HSE06 gives Zn on Al's site next to Zr on Al's site in wurtzite AlN [P63mc] (charge +1, spin 1/2, about Cs symmetry, nucleus: N with 3 Al at 1.85 to 1.88 Å and 1 Zn at 1.96 Å, 3.3 Å from the atom with the most spin, mean of 2 alike) a smallest-magnitude principal value of the ¹⁴N hyperfine tensor of -0.74 MHz, an intermediate-magnitude principal value of the ¹⁴N hyperfine tensor of -0.80 MHz, a ¹⁴N hyperfine A-tensor eigenvalue with the largest absolute value of 8.27 MHz and a core-polarization correction to the ¹⁴N Fermi-contact hyperfine coupling of -2.90 MHz.
HSE06 gives an In_Ga-V_N pair in GaN (charge 0, spin 1/2, about Cs symmetry, nucleus: N with 4 Ga at 1.93 to 1.96 Å, 3.85 Å from the atom with the most spin, mean of 2 alike) a smallest-magnitude principal value of the ¹⁴N hyperfine tensor of 11.1 MHz, an intermediate-magnitude principal value of the ¹⁴N hyperfine tensor of 11.2 MHz, a ¹⁴N hyperfine A-tensor eigenvalue with the largest absolute value of 14.0 MHz and a core-polarization correction to the ¹⁴N Fermi-contact hyperfine coupling of -0.67 MHz.